{"compound": "Ba2TiNbO6", "space_group": "P4/mmm", "method": "PBE", "electronic density of states near the Fermi level (within about 0.2 eV) [states/eV per atom]": 0.223}
{"compound": "KCdFeF6", "space_group": "Imma", "method": "PBE+U", "maximum site-projected spin moment [Bohr magnetons]": 4.410}
{"compound": "Sr2HfTiO6", "space_group": "Pmm2", "method": "PBE", "remark": "doubtful: it includes the strain energy of another functional's geometry", "E_f [eV atom⁻¹]": -3.3}
{"compound": "SnGeO4", "space_group": "Cmmm", "system": "+4.5% uniaxial strain along [100], other dimensions held", "method": "rigid-ion Morse (force field)", "E_strain [meV atom⁻¹]": 28.19, "tension-positive uniaxial stress [GPa]": 17.56}